Calculated properties

Ga2Os (space group I4/mmm) by r2SCAN meta-GGA → lowest Γ-point phonon frequency excluding acoustic modes (imaginary reported as negative) 156.4 cm⁻¹
AlGa4Sb2As3 (space group R3m) by r2SCAN meta-GGA → lowest Γ-point phonon frequency excluding acoustic modes (imaginary reported as negative) 40.35 cm⁻¹, mean κ_lat (T = 300 K) 22.16 W m-1 K-1, phonon thermal conductivity κph in the plane normal to c at 300 K 25.02 W m-1 K-1, c-axis component of the lattice thermal conductivity tensor at 300 K 16.43 W m-1 K-1, Tr(κL)/3 at 300 K with zero isotopic mass variance 22.64 W m-1 K-1
KBr2 (space group C2/m), +1.5% (100) biaxial strain by DFT (PBEsol) → lowest Γ-point phonon frequency excluding acoustic modes (imaginary reported as negative) 27.72 cm⁻¹
KRhSe2 (space group R-3m) by PET-OMAD-S (machine-learned potential) → lowest Γ-point phonon frequency excluding acoustic modes (imaginary reported as negative) 100.7 cm⁻¹
AlB2N2P (space group P3m1) by rVV10 → lowest Γ-point phonon frequency excluding acoustic modes (imaginary reported as negative) 14.44 cm⁻¹
Ca3PN3 (space group P4/mmm) by DFT (PBEsol) → lowest Γ-point phonon frequency excluding acoustic modes (imaginary reported as negative) -454.9 cm⁻¹
GaAuV (space group P-62m) by DFT (PBEsol) (remark: not the ground state) → lowest Γ-point phonon frequency excluding acoustic modes (imaginary reported as negative) 55.03 cm⁻¹
A7 Sb, -1.5% (10-10) biaxial strain by HSE06 hybrid DFT → lowest Γ-point phonon frequency excluding acoustic modes (imaginary reported as negative) 116.3 cm⁻¹